Simulation summary

1. fluorinated (-111) facet of m-HfO2 (θ_F = 18.3 nm⁻²), surface Hf atom (bonded to 3 O and 4 F, and to F of the adsorbate; 2.1 Å below the adsorbate-free surface's top heavy atom) beside intact adsorbed XeF2, adsorption density 0.76 nm⁻²: PBEsol ΔSCF on r²SCAN+rVV10 geometries (remark: its lab check passed, but had no case like this; the surface is metastable, as it has a lower form; its calibration, in a metal, may not carry over; a bond of the surface opens; less sure for a transition metal in a compound) binding energy Eb of the hafnium 4f7/2 level with respect to the vacuum level of the surface without adsorbates (calibrated to one measured line) 24.29 eV